PBEsol predicts that In5AlN6 in Cm, monoclinic (+0.75% strain applied along the [100] axis) has a longest center-to-vertex distance in the N coordination polyhedron of 2.220 Å and a ⟨ε⊥⟩ of -0.229 %.
PBEsol predicts that Ge2HfN4 in Pm, monoclinic ((010) biaxial strain, ε = +4.5%) has a longest center-to-vertex distance in the N coordination polyhedron of 2.159 Å and an ε⊥ (normal to the (010) plane) of -2.043 %.
PBEsol predicts that Ga2AlN3 in Immm, orthorhombic has a longest center-to-vertex distance in the N coordination polyhedron of 2.119 Å.
PBEsol predicts that HfTi7N4 in Imm2 has a longest center-to-vertex distance in the N coordination polyhedron of 2.166 Å.